La2GeBr2 (space group R-3m, rhombohedral) by r2SCAN+rVV10 → calculated minimum vertical gap of the isolated monolayer minus its band gap 0.04 eV, ionisation energy of a free-standing layer 4.91 eV, vacuum level difference across the freestanding monolayer 0.00 eV, calculated bulk-to-monolayer band-gap widening 0.05 eV, total magnetic moment per area of an isolated single layer 0 μB per nm²
LiCr2F6 (space group C2/c, monoclinic) by r²SCAN → crystal density 3.77 g/cm^3, cohesive energy per atom 4.53 eV per atom
NaAlVF6 (space group Imma, orthorhombic) by r²SCAN → total magnetic moment per atom 0.00 Bohr magnetons per atom
Cs2GeS4 (space group C2/m, monoclinic) by r2SCAN+rVV10 → E_f -1.01 eV per atom
Tl2Bi3O4Br3 (space group P4/mmm, tetragonal) by r2SCAN+rVV10 → shear modulus 25 GPa, tensile modulus 64 GPa
RbYS2 (space group R-3m, rhombohedral) by G0W0@r2SCAN → smallest direct energy gap from single-shot GW with r²SCAN orbitals and eigenvalues 4.80 eV, smallest vertical gap minus band gap by single-shot GW on r2SCAN orbitals 0.74 eV
PbBiCuFe2S6 (space group Cm, monoclinic) by r²SCAN → E_f -0.50 eV per atom
LuBi(BO3)2 (space group P21) by r²SCAN → total magnetic moment per atom 0.00 Bohr magnetons per atom